First-principles data

monoclinic W<sub>4</sub>FeB<sub>4</sub> (C2/m) / PBEsol / density 15.12 g/cm³ / energy above competing phases 1 meV/atom / states at Fermi level 0.54 per eV per atom
hexagonal ScZrTi (P-6m2) / r²SCAN / density 4.80 g/cm³ / cohesive energy 4.73 eV/atom / states at Fermi level 0.918 per eV per atom
orthorhombic AsSe (Cmcm) / rev-vdW-DF2 / density 5.85 g/cm³ / energy above competing phases 183 meV/atom / states at Fermi level 0.45 per eV per atom [experimental value: AsSe (monoclinic, P21/c): density 4.811 g/cm³]
cubic ReC (Pm-3m) / r²SCAN / density 14.23 g/cm³ / cohesive energy 6.99 eV/atom / states at Fermi level 0.427 per eV per atom
hexagonal Sc<sub>2</sub>SbTe (P6<sub>3</sub>/mmc) / r2SCAN+rVV10 / density 5.58 g/cm³ / energy above competing phases -15 meV/atom / cohesive energy 4.72 eV/atom / states at Fermi level 0.61 per eV per atom
LiThRh2 (P4/mmm) / PBEsol / density 11.00 g/cm³ / energy above competing phases -78 meV/atom / states at Fermi level 0.32 per eV per atom
rhombohedral IrBO<sub>3</sub> (R-3c) / r²SCAN / density 9.05 g/cm³ / energy above competing phases 102 meV/atom / cohesive energy 5.96 eV/atom
monoclinic Cs<sub>5</sub>V<sub>2</sub>Se<sub>6</sub> (C2/m) / PBEsol / density 3.87 g/cm³ / energy above competing phases 25 meV/atom